formula & symmetry & case & functional & remark & result \\
\hline
Ca-Au-Al compound CaAu$_2$Al & Pnma, No. 62 & - & r2SCAN & - & electronic DOS in a window of about ±0.4 eV centered on the Fermi energy 0.325 states/eV per atom \\
Nb-Cr-Co compound Nb$_2$Cr$_3$Co & R-3m, No. 166 & Co-site Ni, sublattice concentration 1/4 & GAM & - & electronic DOS in a window of about ±0.4 eV centered on the Fermi energy 1.351 states/eV per atom \\
K$_5$PdO$_2$Br & P4/mmm, No. 123 & neutral K self-interstitial, periodic cell with 36 atoms & r2SCAN & - & maximum host-atom displacement 0.285 Å \\
Zr6Bi2As & P31m & In substituting for Bi, 1 in 6 & HISS & - & electronic DOS in a window of about ±0.4 eV centered on the Fermi energy 0.500 states/eV per atom \\
TiNbRu3Al & Amm2 & - & rMS-RPBEl & - & electronic DOS in a window of about ±0.2 eV centered on the Fermi energy 0.178 states/eV per atom \\
Ti-Re-Mo compound Ti$_5$ReMo$_2$ & Pmm2, No. 25 & - & r2SCAN+SOC & - & electronic DOS in a window of about ±0.4 eV centered on the Fermi energy 1.287 states/eV per atom; mixing energy relative to Ti$_5$Mo$_3$ and Ti$_5$Re$_3$ in the Pmm2 structure 1.390 meV atom⁻¹ \\
Ni$_5$Si$_3$ (nickel silicide) & P6$_3$/mcm, No. 193 & Ni-site vanadium (8-fold site), sublattice concentration 1/20 & r2SCAN & - & energy of substitution 0.6 eV \\
Ca$_2$Ir$_3$Si (calcium iridium silicide) & R-3m, No. 166 & neutral Ir on the Si site, periodic cell with 24 atoms & optB86b-vdW & - & electronic DOS in a window of about ±0.4 eV centered on the Fermi energy 0.664 states/eV per atom \\
Cu3Sn2Bi & P63/mmc & (10-10) surface, 3.6 Å film & r2SCAN+SOC & doubtful: it includes the strain energy of another functional's geometry & γ$_{surf}$ 0.5 J/m2 \\
KZnSb (potassium zinc antimonide) & P-6m2, No. 187 & (11-20) slab, d$_{slab}$ = 9.0 Å & HSE06 & - & calculated smallest valence-to-conduction band gap at the same k-point 1.409 eV \\
Au-Ag compound Au$_2$Ag$_7$ & P-31m, No. 162 & Au-site Ni, 25% Ni-doped & vdW-DF & - & electronic DOS in a window of about ±0.4 eV centered on the Fermi energy 0.363 states/eV per atom \\
BaBiBO$_4$ & C2/m, No. 12 & - & r2SCAN & - & ΔE$_f$ -2.4 eV per atom \\
Ca$_2$Pd$_3$AgSb$_4$ (calcium palladium silver antimonide) & C222, No. 21 & Pd-site Zn (5-fold site), sublattice concentration 1/9 & PET-OMat-S (machine-learned potential) & - & energy of substitution 1.0 eV \\
(010)-oriented BiSO$_3$F surface & P2$_1$/m, No. 11 & d$_{slab}$ = 14.2 Å & HSE06 & - & calculated energy gap 4.3 eV \\
Mg-Hf-Pt-Zn compound MgHfPtZn & F-43m, No. 216 & Pt-site Al, 12.5% Al-doped & r2SCAN & - & a-axis lattice constant 6.480 Å; average distance from the dopant site to its 8 nearest neighbors 2.862 Å; volume change per atom 0.779 % \\
Ir$_2$NiGe$_4$ (iridium nickel germanide) & C2/m, No. 12 & - & MACE-MPA-0 (machine-learned potential) & - & cell volume per atom 17 Å^3/atom \\
Al2SSe2 & Imm2 & (110) surface, 10.8 Å film & LDA & doubtful: it includes the strain energy of another functional's geometry & γ$_{surf}$ 0.6 J/m2 \\
Cs$_2$HfBrI$_5$ & I4mm, No. 107 & Br-site Te, sublattice concentration 1/4 & r2SCAN+rVV10 & - & net spin magnetic moment per cell 1 Bohr magnetons; largest local magnetic moment (spin contribution) 0.463 Bohr magnetons \\
Ba-Zn-Ga compound BaZnGa & P6$_3$/mmc, No. 194 & (11-20) slab, d$_{slab}$ = 10.9 Å & r2SCAN & - & calculated energy gap 0.0 eV \\
CrGa2AlO6 & R3 & Pt substituting for Cr, 1 in 4 & r2SCAN-L & - & calculated largest E$_g$ near the Fermi energy 1.698 eV; calculated occupied-unoccupied gap 0.000 eV \\
Cu2GaAl3 & P-4m2 & neutral Al vacancy (site 3 of 3), 48-atom cell, from the pure elements & r2SCAN+SOC & doubtful & formation energy E$_f$ 2.1 eV \\
In$_5$Ga$_2$P$_5$As$_2$ & Cm, No. 8 & Ga-site Zn (next to 4 P), sublattice concentration 1/6 & PBEsol & - & calculated largest E$_g$ near the Fermi energy 0.300 eV; calculated occupied-unoccupied gap 0.000 eV \\
thortveitite-type In$_2$Si$_2$O$_7$ & - & - & r2SCAN & - & shear modulus (VRH average) 69.46 GPa; isotropic Young's modulus in the Voigt–Reuss–Hill (VRH) scheme 183.6 GPa; Poisson's ratio (Hill) 0.322; v$_L$ (polycrystal) 7.274 km/s; v$_t$ (polycrystal) 3.731 km/s; Debye temperature derived from elastic moduli 542.9 K \\
SnGeSi$_2$O$_8$ & P2, No. 3 & Sn-site vanadium, sublattice concentration 1/4 & HSE06 & - & a-axis lattice constant 4.291 Å; length of lattice vector b 5.231 Å; c 4.729 Å; average distance from the dopant site to its 6 nearest neighbors 1.918 Å; volume change per atom -1.436 % \\